First-principles data

cubic Ca₃Ru₄Sn₄ (I-43m, #217) was studied in r2SCAN, where its free-carrier plasma frequency equals 2.21 eV, its r.m.s. Fermi speed equals 2.51 ×10⁵ m/s and its bulk resistivity × electron mean free path equals 26.8 ×10⁻¹⁶ Ω m².
Y3GaC (Imma) was studied in r2SCAN, where its 11 component of the elastic stiffness tensor in Voigt notation equals 174 GPa, its 12 component of the elastic stiffness tensor in Voigt notation equals 27.0 GPa, its 13 component of the elastic stiffness tensor in Voigt notation equals 47.8 GPa, its 22 component of the elastic stiffness tensor in Voigt notation equals 174 GPa, its 23 component of the elastic stiffness tensor in Voigt notation equals 43.1 GPa and its 33 component of the elastic stiffness tensor in Voigt notation equals 158 GPa.
trigonal IO₆PdTl (P312, #149) was studied in HSE06, where its computed smallest direct gap equals 2.68 eV, its computed E_g^SOC equals 2.20 eV and its computed direct gap E_g,dir with spin-orbit coupling included equals 2.64 eV.
Within r2SCAN, tetragonal PRu₂SiY (I4mm, #107) is found to have a (ρλ)_max (worst transport axis) of 19.2 ×10⁻¹⁶ Ω m².